Computed values

compound  symmetry  observed  method  remark  result
ZnF$_2$ (100) deposited on SnO$_2$ (110), fit 4  -  -  r2SCAN+rVV10 with HSE06 band edges  -  valence band step from SnO$_2$ to ZnF$_2$ -1.00 eV; conduction band step from SnO$_2$ to ZnF$_2$ 2.30 eV
Im-3m Mo(110) on Fd-3m ZnAl2O4(110)  -  -  r2SCAN+rVV10 with HSE06 band edges  this method failed a lab check: a barrier's change between two metals on one substrate  barrier height Φ$_{Bn}$ 2.29 eV; barrier height Φ$_{Bp}$ 3.74 eV
ML ZrNCl supported on Al (111)  -  -  r2SCAN+rVV10 with HSE06 band edges  this method failed a lab check: a barrier's change between two contacts, against spectra  barrier height Φ$_{Bn}$ 0.196 eV; barrier height Φ$_{Bp}$ 2.69 eV
Fm-3m SnTe(100) on Fm-3m NaI(100)  -  -  r2SCAN+rVV10  -  work of separation 0.392 J m⁻²; shortest interatomic distance across the interface 3.27 Å; interface dipole potential step ΔV 0.382 eV
Cu3Au(111) on TeO2(101) (paratellurite structure)  -  -  r2SCAN+rVV10 with HSE06 band edges  -  barrier height Φ$_{Bn}$ 1.52 eV
HfRu (100) on a MgO (100) substrate  -  -  r2SCAN+rVV10  this method failed a lab check: work of separation  work of separation 1.38 J m⁻²
cubic RhCoFeMn  No. 216  -  r2SCAN meta-GGA  -  bulk modulus 198 GPa
KMgF$_3$ (100) deposited on Cu$_2$CdSnS$_4$ (001)  -  -  r2SCAN+rVV10 with HSE06 band edges  -  valence band step from Cu$_2$CdSnS$_4$ to KMgF$_3$ -3.96 eV; conduction band step from Cu$_2$CdSnS$_4$ to KMgF$_3$ 4.76 eV
β-Al$_{0.25}$In$_{0.25}$Ga$_{1.5}$O$_3$/β-Ga$_2$O$_3$ heterojunction, pseudomorphic on β-Ga$_2$O$_3$($\bar{2}$01)  -  -  a dielectric-dependent hybrid+SOC  -  conduction band step from β-Al$_{0.25}$In$_{0.25}$Ga$_{1.5}$O$_3$ to β-Ga$_2$O$_3$ -0.0993 eV; theoretical energy gap of β-Al$_{0.25}$In$_{0.25}$Ga$_{1.5}$O$_3$ 5.05 eV; theoretical energy gap of β-Ga$_2$O$_3$ 5.05 eV
MgF$_2$ (110) deposited on Sc$_2$Si$_2$O$_7$ (010)  -  -  r2SCAN+rVV10 with HSE06 band edges  -  valence band step from Sc$_2$Si$_2$O$_7$ to MgF$_2$ -2.64 eV; conduction band step from Sc$_2$Si$_2$O$_7$ to MgF$_2$ 0.604 eV
Fm-3m Pt(111) on P63mc AlN(11-20)  -  Pt on AlN: Schottky barrier for electrons 0.9 eV (film, 293 K, apparent barrier, ideality factor 5.5, Si-doped n-type, 2 nm GaN cap, forward I-V)  r2SCAN+rVV10 with HSE06 band edges  this method failed a lab check: a barrier's change between two metals on one substrate  barrier height Φ$_{Bn}$ 3.42 eV; barrier height Φ$_{Bp}$ 2.23 eV
Fm-3m TaC(100) on P42/mnm SnO2(100)  -  -  r2SCAN+rVV10  this method failed a lab check: work of separation  work of separation 1.86 J m⁻²
CaF$_2$ (111) deposited on MgAl$_2$C$_2$ (0001)  -  -  r2SCAN+rVV10 with HSE06 band edges  -  valence band step from MgAl$_2$C$_2$ to CaF$_2$ -6.60 eV; conduction band step from MgAl$_2$C$_2$ to CaF$_2$ 0.367 eV
Ni (001) deposited on YAlO$_3$ (001)  -  -  r2SCAN+rVV10  this method failed a lab check: a work of adhesion's change between two substrates  work of separation 1.77 J m⁻²; min(W$_{sep}$, 2γ_metal) 1.77 J m⁻²; angle of contact 113 deg
Fm-3m LiCl(100) on I-42d AgInSe2(110)  -  -  r2SCAN+rVV10 with HSE06 band edges  -  valence band step from AgInSe$_2$ to LiCl -2.41 eV; conduction band step from AgInSe$_2$ to LiCl 4.60 eV
LiF (100) deposited on Ba$_2$ZrO$_4$ (001)  -  -  r2SCAN+rVV10 with HSE06 band edges  -  valence band step from Ba$_2$ZrO$_4$ to LiF -3.94 eV; conduction band step from Ba$_2$ZrO$_4$ to LiF 3.30 eV